Computed values

With GGA-PBE, we obtain for ordered BaZr₀.₅Ti₀.₅O₃ (space group Fm-3m, no. 225) (5 GPa) a volume per atom of 13.6 A^3/atom.